Relaxed structures from a DFT study of one Se atom on free-standing graphene with a six-atom hole (one ring) whose 6 rim atoms each carry one H

They can include metastable forms, forms that only their symmetry keeps from distorting, and reference structures, such as a clean host or a free molecule. Many lattices were held, and may come from another functional. Learned potentials proposed many of the starting structures, and made any amorphous part.

A sheet (66 C, 6 H and 1 Se atoms), relaxed in r2SCAN+rVV10:
73
Lattice="14.7365 0 0 -7.3683 12.7622 0 0 0 14" pbc="T T F"
H 1.857 1.151 5.913
H -5.515 11.606 5.92
C 3.75 0.688 6.8
C 2.415 1.339 6.844
C -4.952 11.421 6.849
C -3.618 12.074 6.801
C 4.939 1.419 6.908
C -2.428 11.343 6.91
C 6.162 0.707 6.954
C 4.911 2.827 7.037
C -2.455 9.936 7.041
C -1.205 12.056 6.955
C 8.598 0.708 7.102
C 7.379 1.419 7.05
H -0.02 1.812 7.051
C 2.431 2.814 7.099
C 7.363 2.834 7.099
C -0.023 2.889 7.113
C 1.214 3.544 7.146
C 3.65 3.513 7.121
C 6.127 3.537 7.106
C -1.24 9.226 7.11
C -3.718 9.25 7.127
C -4.934 9.948 7.108
C -0.003 9.928 7.101
C 7.349 9.874 7.126
H 7.352 10.951 7.073
C 0.011 11.343 7.051
C 1.231 12.054 7.102
C 11.048 0.721 7.204
C 9.82 1.422 7.159
C 12.232 1.45 7.23
C 9.815 2.839 7.17
C 12.256 2.833 7.199
C 8.584 3.547 7.157
C -1.227 3.558 7.178
C 11.036 3.552 7.193
C 3.661 4.945 7.187
C -1.242 4.981 7.208
C 1.216 4.967 7.201
C 6.128 4.957 7.176
C 8.584 4.96 7.191
C 11.036 4.971 7.205
C -2.471 5.688 7.213
C -0.012 5.677 7.21
C 2.445 5.666 7.209
C 4.893 5.658 7.195
C 7.353 5.663 7.199
C 9.814 5.673 7.21
C -2.476 7.105 7.199
C -0.016 7.1 7.2
C 2.445 7.09 7.209
C 4.897 7.074 7.211
C 7.356 7.085 7.21
C 9.813 7.096 7.212
C -3.706 7.817 7.192
C -1.238 7.806 7.18
C 1.218 7.802 7.192
C 3.67 7.791 7.205
C 6.128 7.783 7.207
C 8.586 7.795 7.205
C 1.218 9.216 7.158
C 3.67 9.21 7.194
C 6.142 9.205 7.182
C 8.582 9.218 7.155
C 2.449 9.924 7.171
C 4.89 9.929 7.201
C 2.453 11.341 7.16
C 4.865 11.314 7.23
C 3.681 12.041 7.204
H 13.168 0.915 7.281
H 5.8 11.848 7.276
Se 1.45 0.004 8.087

A sheet (66 C, 6 H and 1 Se atoms), relaxed in r2SCAN+rVV10:
73
Lattice="14.7365 0 0 -7.3683 12.7622 0 0 0 14" pbc="T T F"
H -0.001 1.902 5.706
C 3.684 0.719 6.215
C 6.144 0.704 6.209
C 8.591 0.704 6.213
C 11.052 0.719 6.228
H 1.561 0.919 6.245
C 2.502 1.443 6.208
C 4.917 1.419 6.206
C 7.367 1.412 6.205
C 9.818 1.419 6.212
C 12.233 1.442 6.221
C 2.479 2.837 6.218
C 4.918 2.835 6.207
C 7.367 2.835 6.209
C 9.817 2.835 6.208
C 12.256 2.837 6.22
C 3.699 3.549 6.22
C 6.146 3.545 6.216
C 8.588 3.545 6.216
C 11.036 3.549 6.219
C 6.144 4.96 6.243
C 8.59 4.96 6.241
C 11.043 4.966 6.249
C -2.453 11.333 6.244
C -0.001 11.337 6.232
C -1.225 12.047 6.223
C 1.222 12.047 6.228
H 13.175 0.919 6.263
C -0.002 2.789 6.337
C -1.248 3.548 6.282
C 1.244 3.547 6.29
C -1.236 4.951 6.279
C 1.233 4.952 6.286
C 3.691 4.966 6.256
C -2.466 5.667 6.268
C -0.001 5.659 6.275
C 2.463 5.667 6.276
C 4.914 5.672 6.262
C 7.367 5.666 6.258
C 9.82 5.673 6.256
C -2.462 7.08 6.273
C -0.001 7.075 6.27
C 2.459 7.08 6.28
C 4.911 7.084 6.29
C 7.367 7.087 6.294
C 9.823 7.084 6.282
C -3.685 7.789 6.282
C -1.229 7.789 6.269
C 1.226 7.789 6.274
C 3.682 7.789 6.291
C 6.141 7.791 6.31
C 8.593 7.791 6.305
C -3.68 9.21 6.287
C -1.226 9.203 6.26
C 1.223 9.203 6.265
C 3.677 9.209 6.297
C 6.149 9.206 6.345
C 8.585 9.206 6.34
C -4.901 9.928 6.316
C -2.456 9.918 6.264
C -0.001 9.913 6.251
C 2.453 9.918 6.272
C 4.898 9.927 6.327
C -4.866 11.315 6.303
C 2.45 11.334 6.253
C 4.863 11.314 6.317
H -5.797 11.858 6.337
H 5.794 11.857 6.349
C -3.683 12.036 6.252
C 3.68 12.035 6.265
C 7.367 9.869 6.375
H 7.367 10.946 6.426
Se 0.018 2.32 8.294

A sheet (66 C, 6 H and 1 Se atoms), relaxed in r2SCAN+rVV10:
73
Lattice="14.7365 0 0 -7.3683 12.7622 0 0 0 14" pbc="T T F"
H 0.003 1.818 5.672
C -0.003 2.895 5.735
C 11.044 0.719 5.843
H 13.162 0.907 5.781
C 12.229 1.446 5.791
C 9.818 2.833 5.83
C 12.263 2.829 5.771
C 3.684 3.549 5.837
C 8.586 3.543 5.84
C 11.04 3.545 5.8
C -1.22 3.555 5.759
C 1.216 3.558 5.791
C -1.232 4.972 5.805
C 1.222 4.974 5.811
C 3.68 4.971 5.818
C 6.138 4.96 5.831
C 8.589 4.956 5.836
C 11.043 4.964 5.82
C -2.465 5.679 5.836
C -0.006 5.678 5.823
C 2.456 5.679 5.83
C 4.907 5.675 5.83
C 7.363 5.662 5.845
C 9.821 5.665 5.846
C 8.587 0.705 5.917
C 7.359 1.413 5.935
C 9.814 1.418 5.858
C 2.464 2.837 5.853
C 4.908 2.837 5.881
C 7.361 2.836 5.874
C 6.139 3.546 5.854
C -2.466 7.089 5.899
C -0.01 7.101 5.874
C 2.454 7.094 5.866
C 4.908 7.087 5.865
C 7.364 7.082 5.893
C 9.822 7.081 5.909
C -1.233 7.804 5.919
C 1.221 7.806 5.893
C 3.678 7.797 5.89
C 6.14 7.79 5.909
C 8.592 7.78 5.947
C 1.22 9.216 5.933
C 3.675 9.215 5.929
C 2.452 9.926 5.93
C 2.449 11.341 5.925
C 4.865 11.314 5.917
H 5.801 11.849 5.886
C 3.678 12.04 5.893
C 1.22 12.054 5.945
C 6.141 0.71 6.019
C 4.912 1.427 5.988
C 2.499 1.451 6.002
C -3.692 7.792 5.953
C -1.233 9.221 5.992
C 6.152 9.207 6.004
C -0.006 9.926 5.981
C 4.898 9.931 5.96
C -0.004 11.345 6
H -5.795 11.847 6.048
C 3.682 0.744 6.09
H 1.567 0.923 6.136
C -3.701 9.21 6.077
C 8.588 9.192 6.083
C -2.457 9.935 6.093
C 7.362 9.861 6.147
C -1.227 12.052 6.074
C -4.912 9.886 6.171
C -2.44 11.334 6.185
H 7.358 10.925 6.324
C -4.926 11.318 6.412
C -3.673 12.07 6.38
Se -4.537 11.789 8.328

A sheet (66 C, 6 H and 1 Se atoms, net moment 2 μB), relaxed in r2SCAN+rVV10:
73
Lattice="14.7365 0 0 -7.3683 12.7622 0 0 0 14" pbc="T T F"
H 13.167 0.906 5.845
H 7.366 10.951 5.831
H -5.801 11.857 5.846
H 5.798 11.856 5.836
C 3.687 0.723 5.882
C 6.144 0.709 5.913
C 8.59 0.708 5.912
C 11.049 0.722 5.878
H 1.568 0.907 5.851
C 2.501 1.446 5.865
C 4.916 1.422 5.904
C 7.367 1.416 5.918
C 9.818 1.422 5.902
C 12.234 1.444 5.861
H 0 1.812 5.851
C 2.468 2.833 5.882
C 4.913 2.837 5.911
C 7.368 2.84 5.922
C 9.822 2.837 5.911
C 12.267 2.832 5.882
C -0.001 2.89 5.865
C 3.689 3.548 5.905
C 6.144 3.548 5.921
C 8.591 3.548 5.921
C 11.045 3.548 5.905
C -1.219 3.555 5.883
C 1.217 3.555 5.882
C -1.228 4.97 5.905
C 1.226 4.97 5.904
C 3.685 4.968 5.913
C 6.142 4.962 5.921
C 8.593 4.961 5.922
C 11.05 4.968 5.915
C -2.46 5.677 5.915
C -0.001 5.675 5.91
C 2.458 5.677 5.913
C 4.909 5.673 5.917
C 7.367 5.667 5.921
C 9.825 5.673 5.92
C -2.459 7.089 5.919
C -0.001 7.096 5.919
C 2.457 7.089 5.916
C 4.908 7.086 5.911
C 7.367 7.088 5.909
C 9.826 7.086 5.914
C -3.684 7.795 5.914
C -1.227 7.801 5.92
C 1.224 7.801 5.918
C 3.681 7.795 5.91
C 6.14 7.793 5.901
C 8.594 7.793 5.903
C -3.679 9.215 5.903
C -1.225 9.215 5.919
C 1.222 9.215 5.916
C 3.677 9.215 5.898
C 6.148 9.208 5.874
C 8.585 9.208 5.878
C -4.901 9.931 5.879
C -2.456 9.926 5.909
C -0.002 9.923 5.918
C 2.453 9.925 5.905
C 4.898 9.93 5.873
C 7.367 9.873 5.854
C -4.868 11.318 5.861
C -2.452 11.341 5.903
C -0.001 11.346 5.916
C 2.45 11.34 5.899
C 4.865 11.317 5.854
C -3.683 12.041 5.881
C 3.679 12.04 5.875
C -1.224 12.054 5.912
C 1.222 12.054 5.91
Se 7.361 12.748 8.169

A sheet (66 C, 6 H and 1 Se atoms), relaxed in r2SCAN+rVV10:
73
Lattice="14.7365 0 0 -7.3683 12.7622 0 0 0 14" pbc="T T F"
H 4.946 11.515 5.314
H 7.439 10.887 6.255
C 4.895 11.434 6.409
C 7.414 9.846 6.545
C 6.169 9.218 6.711
C 8.615 9.194 6.731
C 4.955 9.949 6.716
C 3.737 9.254 6.833
C -4.874 9.927 6.794
C 2.471 9.947 6.82
C 3.637 12.099 6.849
C 7.395 7.087 6.946
C -3.652 7.789 6.903
C -1.202 7.803 6.935
C 1.254 7.81 6.943
C 3.724 7.824 6.939
C 6.167 7.8 6.897
C 8.626 7.779 6.892
C -3.653 9.209 6.852
C -1.205 9.217 6.906
C 1.255 9.231 6.881
C -2.436 9.926 6.894
C 0.017 9.932 6.904
C -4.858 11.31 6.879
C -2.446 11.345 6.941
C 2.437 11.359 6.851
H -5.8 11.836 6.913
Se 13.667 0.015 6.97
C -2.429 5.665 7.047
C 9.86 5.658 7.046
C -2.431 7.088 6.954
C 0.03 7.102 6.982
C 2.491 7.111 6.987
C 4.94 7.104 6.983
C 9.855 7.072 6.952
C -0.001 11.347 6.953
C -3.677 12.045 6.965
C -1.223 12.058 6.99
C 1.216 12.06 6.973
C 3.691 0.723 7.085
C 6.144 0.711 7.059
C 8.584 0.709 7.072
H 1.569 0.93 7.139
C 4.922 1.424 7.107
C 7.367 1.422 7.094
C 4.931 2.843 7.149
C 7.384 2.837 7.138
C 6.162 3.552 7.135
C 11.09 4.946 7.091
C -1.202 4.97 7.131
C 1.257 4.989 7.142
C 3.715 4.981 7.132
C 6.164 4.966 7.101
C 8.621 4.959 7.093
C 0.027 5.682 7.086
C 2.487 5.697 7.082
C 4.938 5.681 7.08
C 7.399 5.667 7.052
C 11.007 0.67 7.176
C 9.805 1.41 7.186
C 2.51 1.457 7.168
C 2.492 2.842 7.245
C 9.838 2.821 7.213
C 8.622 3.537 7.157
C 11.105 3.515 7.194
C 3.713 3.561 7.186
C 12.32 2.822 7.302
C -1.199 3.551 7.31
C 1.246 3.575 7.301
C 0.041 2.921 7.477
C 12.271 1.335 7.594
H 0.063 1.88 7.763
H 12.355 1.238 8.686
